Computed values

We ran r²SCAN on a (110) slab of cubic Cu7 Si1 (space group Fm3̄m) (4 Cu termination above Cu₃Si) and found that its work function is 4.3 eV. When a (011̄2) slab of rhombohedral Mo6 S8 Sb1 (space group R3̄) (S termination above half a plane of S and Mo) is calculated with r²SCAN, the work function is 5.2 eV. When a (100) slab of tetragonal Hf1 N1 Ta1 (space group P4/nmm) (Hf1 N1 Ta1 termination above Hf1 N1 Ta1) is calculated with r²SCAN, the work function is 3.4 eV. When a (001) slab of tetragonal Cu4 S3 Tl1 (space group P4/mmm) (half a plane of Tl termination above S) is calculated with r²SCAN, the work function is 3.6 eV. We ran r²SCAN+rVV10 on a (111) slab of rock-salt TmSb (half a plane of Sb termination above Tm) and found that its work function is 5.2 eV. When a (101̄0) slab of hexagonal Laves phase TaCr₂ (Ta₂Cr termination above 2 Cr) is calculated with r²SCAN, the work function is 4.3 eV. When a (105) slab of tetragonal Al10 Au5 Gd2 Si2 (space group I4/mmm) (Gd termination above Al) is calculated with r²SCAN, the work function is 3.9 eV. When the (130) surface of ScPdZn (space group Cmcm) (ending in Pd over Sc) is calculated with r²SCAN, the work function is 3.8 eV.